compound; space group; system; method; maximum displacement of a host atom from its unrelaxed position [Å]
Ba2BiTaO6; Pm; neutral H interstitial, 30-atom cell; PBE; 0.660
ordered Ga0.2Al0.8N; C2/m; N_i (q = 0), simulation box of 30 atoms; PBE; 0.593
Ag2GeS3; Cm; V_S (q = 0) (next to 1 Ge), simulation box of 36 atoms; PBEsol; 0.907
rock-salt barium monosulfide; -; Cu_i (q = 0), simulation box of 32 atoms; PBEsol; 0.306